First-principles data

Q: What does r2SCAN meta-GGA give for CsB$_{3}$O$_{5}$ (P2$_{1}$2$_{1}$2$_{1}$, orthorhombic)?
A: The stiffness coefficient c$_{11}$ is 39.5 GPa, the stiffness coefficient c$_{12}$ is 6.1 GPa, the stiffness coefficient c$_{13}$ is 31.4 GPa, the stiffness coefficient c$_{22}$ is 101 GPa, the stiffness coefficient c$_{23}$ is 19.7 GPa and the stiffness coefficient c$_{33}$ is 29.1 GPa.

Task: estimate the r2SCAN meta-GGA result for BiInGa$_{2}$S$_{6}$ (C2/c, monoclinic) (remark: without LO-TO splitting).
Answer: highest optical phonon frequency at Γ 382 cm⁻¹

Q: What does HSE06 hybrid DFT give for BaSrCa2Te4 (P2/m)?
A: The high-frequency dielectric constant is 5.56, the index of refraction (n) is 2.36, the birefringence magnitude is 0.011, the below-gap reflectance is 0.163 and the electronic polarizability volume is 41.4 Å³ per formula unit.

Task: estimate the r2SCAN + spin-orbit coupling result for hole carriers in ScSiSe$_{3}$ (R-3, rhombohedral) (remark: The undoped crystal's own electrons and holes change the coefficient by 10 μV/K or more up to 10¹⁸ per cm³ at 900 K, and the second set's often at heavier doping and lower temperature too. Those values hang on the gap, and on giving electrons and holes the same relaxation time. r2SCAN usually makes a gap too narrow. HSE06 gives these bands a gap of 2.02 eV).
Answer: Seebeck coefficient (1e+18 cm⁻³ doping, 600 K) 766 μV K⁻¹, Seebeck coefficient (1e+19 cm⁻³ doping, 600 K) 568 μV K⁻¹, Seebeck coefficient (1e+20 cm⁻³ doping, 600 K) 370 μV K⁻¹ and Seebeck coefficient (1e+21 cm⁻³ doping, 600 K) 172 μV K⁻¹

Q: What does DFT (PBEsol) give for LaCrAsO (P4/nmm, tetragonal)?
A: The current-weighted carrier mean free path ℓ (300 K) is 2.8 nm and the absolute spin polarisation of the current is 0.0 %.

Task: estimate the r2SCAN meta-GGA result for Ba$_{2}$Ge$_{5}$Si$_{3}$O$_{18}$ (P-6, hexagonal).
Answer: largest component of the Pockels tensor 1.02 pm/V, maximum n³r 5.18 pm/V and maximum n³r/ε with ε along the applied field 0.64 pm/V

Q: What does r2SCAN+U+rVV10 give for NH$_{4}$FePO$_{4}$·H$_{2}$O (Pc, monoclinic)?
A: The percent expansion of the a axis for 1% volume expansion is 0.34, the per cent change in b-axis length for a unit-cell volume change of 1 per cent is 0.53 and the percent change in lattice parameter c per 1% change in volume is 0.13.

Task: estimate the r2SCAN meta-GGA result for La$_{4}$As$_{2}$O$_{3}$S$_{6}$ (Iba2, orthorhombic).
Answer: ferroelectric switching barrier (upper bound) 97.0 meV/atom, upper bound to the double-well depth of the polar distortion 97.0 meV/atom, upper bound on the ideal switching field 57.1 MV/cm and energy of the nonpolar reference structure relative to the polar phase 97.0 meV/atom

Q: What does r2SCAN + spin-orbit coupling give for free carriers (electrons) in beta-HBO$_{2}$?
A: The maximum power factor divided by relaxation time at 600 K with a Seebeck coefficient magnitude of at least 100 μV/K is 9.5 ×10¹⁰ W/(m K² s) and the maximum power factor divided by relaxation time at 900 K with a Seebeck coefficient magnitude of at least 100 μV/K is 21 ×10¹⁰ W/(m K² s).

Q: What does r2SCAN+rVV10 give for Sr$_{2}$As (I4/mmm, tetragonal)?
A: The mean atomic volume is 32 Å³/atom.

Task: estimate the HSE06 hybrid DFT result for electrons in NdSeF (P4/nmm).
Answer: Seebeck coefficient (1e+18 cm⁻³ doping, 900 K) -524 μV K⁻¹, Seebeck coefficient (1e+19 cm⁻³ doping, 900 K) -328 μV K⁻¹ and Seebeck coefficient (1e+20 cm⁻³ doping, 900 K) -147 μV K⁻¹

Task: estimate the HSE06 + spin-orbit coupling result for free carriers (electrons) in KBiO$_{2}$ (C2/c, monoclinic).
Answer: Seebeck coefficient (1e+18 cm⁻³ doping, 600 K) -538 μV K⁻¹, Seebeck coefficient (1e+19 cm⁻³ doping, 600 K) -341 μV K⁻¹, Seebeck coefficient (1e+20 cm⁻³ doping, 600 K) -156 μV K⁻¹ and Seebeck coefficient (1e+21 cm⁻³ doping, 600 K) -44 μV K⁻¹